Computed values

Formula, Space group, Case, Theory, Remark, Result
C₃CrNbSc₂, Cmcm, -, r2SCAN+rVV10, -, formation energy from the elements -0.57 eV/atom
Br₂Pd₂S, I4₁/amd, -, "an independent-particle absorption spectrum (r2SCAN+rVV10, shifted to HSE06's gap)", "by direct transitions alone, 0.39 eV above the indirect gap", absorption onset (α = 1 μm⁻¹) 2.35 eV
O₃SbTl, P3̄1c, -, r2SCAN meta-GGA, -, clamped-ion permittivity ε_∞ computed with the r2SCAN functional 4.24
cesium dichloroiodate (CsICl₂), R3̄m, element: I, r2SCAN+rVV10 with spin-orbit coupling, -, V_zz(I) 172.37 10²¹ V/m²; asymmetry parameter of the electric field gradient at the iodine site 0.00; magnitude of e²Qq/h for ¹²⁷I 2867.5 MHz; ¹²⁷I NQR frequency ν_2 (±3/2 ↔ ±5/2) 860.3 MHz
Rb2BiPaO6, Fm-3m, -, HSE06 hybrid DFT, -, calculated direct band gap 3.07 eV
N₂₁Si₁₇, C2/m, -, DD-r2SCANH, -, calculated E_g 4.29 eV
Ir₇Ni, P6̄m2, -, r2SCAN+rVV10, the magnetic order is undecided, total magnetic moment per atom 0.09 μ_B/atom
ZnWO2Cl4, I-4m2, -, r2SCAN+D4, -, mean atomic volume 22.1 Å^3/atom